Simulation summary

When the ReF4⁻ + F dissociation channel of electron attachment to an isolated ReF5 molecule is calculated with PBE0-D3(BJ)//ωB97X-D3(BJ) (remark: not checked against measurements; a ground state's spin is unsure), the thermodynamic threshold energy at 0 K is 1.09 eV.
When the gas-phase dissociative electron attachment e⁻ + MoCp(OH) → MoCp⁻ + OH is calculated with B2GP-PLYP-D3(BJ)//ωB97X-D3(BJ) (remark: not checked against measurements), the thermodynamic threshold energy at 0 K is 4.57 eV.
When the gas-phase dissociative electron attachment e⁻ + GeH2(OMe2) → GeH2⁻ + Me2O is calculated with B2GP-PLYP-D3(BJ)//ωB97X-D3(BJ) (remark: not checked against measurements), the thermodynamic threshold energy at 0 K is -0.29 eV.
When the gas-phase dissociative electron attachment e⁻ + SiH2Me → SiHMe⁻ + H is calculated with ωB97M-V//ωB97X-D3(BJ) (remark: not checked against measurements), the thermodynamic threshold energy at 0 K is 2.15 eV.
We ran B2GP-PLYP-D3(BJ)//ωB97X-D3(BJ) on HfH2⁺ formation from gas-phase HfH3 (e⁻ + HfH3 → HfH2⁺ + H + 2e⁻) (remark: not checked against measurements) and found that its thermodynamic threshold energy at 0 K is 10.12 eV.
When the gas-phase dissociative ionization e⁻ + MoH2Cl2 → MoHCl2 + H⁺ + 2 e⁻ is calculated with ωB97M-V//ωB97X-D3(BJ) (remark: not checked against measurements), the thermodynamic threshold energy at 0 K is 15.92 eV.
When the gas-phase dissociative electron attachment e⁻ + SnH2(py) → SnH(py)⁻ + H (py: pyridine) is calculated with B2GP-PLYP-D3(BJ)//ωB97X-D3(BJ) (remark: not checked against measurements; a ground state's spin is unsure), the thermodynamic threshold energy at 0 K is 2.05 eV.
When the gas-phase dissociative ionization e⁻ + ReI2 → ReI + I⁺ + 2 e⁻ is calculated with B2GP-PLYP-D3(BJ)//ωB97X-D3(BJ) (remark: not checked against measurements; includes a large, rough spin-orbit shift; a ground state's spin is unsure), the thermodynamic threshold energy at 0 K is 13.82 eV.